compound; symmetry; method; calculated direct band gap [eV]
Al2 Fe1 O4; Imma, orthorhombic; HSE; 3.15